## monoclinic HfO2 (P21/c), La on Hf's site next to interstitial Cu, in its lowest form at each charge
DFT-HSE06 results
remark: not checked against measurements
ΔE^f (q = +2, EF = Ev, hydrostatic, ΔV/V0 = -1.5%): 413 meV
ΔE^f (q = +2, EF = Ev, hydrostatic, ΔV/V0 = +1.5%): -454 meV
change in defect formation energy at -2% biaxial strain in the (001) plane for charge state +2, with the Fermi level at the VBM: 702 meV
change in defect formation energy at +2% biaxial strain in the (001) plane for charge state +2, with the Fermi level at the VBM: -790 meV
formation energy change ΔE_form at the VBM for defect charge +2 (uniaxial stress ∥ [100], -1% strain): 144 meV
formation energy change ΔE_form at the VBM for defect charge +2 (uniaxial stress ∥ [100], +1% strain): -162 meV